Simulation summary

We ran r2SCAN shifted to the HSE06 gap with spin–orbit coupling on BaBiBSe$_{4}$ [P2$_{1}$/m] and found that its refractive index along the b axis at 589 nm is 3.93, its index of refraction at 589 nm for light polarized perpendicular to the ab-plane is 3.85 and its refractive index n$_{a}$ at 589 nm is 4.23.

When Sr$_{5}$Zr$_{3}$F$_{22}$ [P2$_{1}$2$_{1}$2] is calculated with r2SCAN, the shortest Zr–F bond length is 2.07 angstrom and the shortest Sr–F bond length is 2.35 angstrom.